{"compound": "F-terminated m-HfO2(-111) (18.3 F nm⁻²)", "system": "reaction Hf(C2H5)* + F* + Zn(C2H5)2(g) → Hf(C2H5)2* + ZnF(C2H5)(g) at a top Hf atom (originally bonded to 6 F; already out on the surface, 6.3 Å from its lattice site), on a reconstructed surface, cell area 1.31 nm²", "method": "RPBE//r²SCAN+rVV10", "remark": "not checked against measurements; the surface has many rebuilt forms, and lower ones may exist; the surface is metastable, as it has a lower form", "reaction energy for uptake of the ligand [eV]": 1.45}
{"compound": "β-ZrF4(100) decorated with a single ZrF4 unit", "system": "reaction ZrBr* + F* + HBr(g) → ZrBr2* + HF(g) at the added Zr atom (originally bonded to 6 F), 1.54 nm^2 surface supercell", "method": "RPBE//r²SCAN+rVV10", "remark": "not checked against measurements", "reaction energy for uptake of the ligand [eV]": 0.94}
{"compound": "fluorinated (0001)-oriented alpha-phase Al2O3, fluorine areal density 10.2×10¹⁴ cm⁻²", "system": "reaction Al(SCH3)2* + F* + CH3SH(g) → Al(SCH3)3* + HF(g) at a top Al atom (originally bonded to 3 F and 3 O), on a reconstructed surface, cell area 1.37 nm²", "method": "r²SCAN+rVV10", "remark": "not checked against measurements; a state may be metastable; the surface has many rebuilt forms, and lower ones may exist", "reaction energy for uptake of the ligand [eV]": 0.69}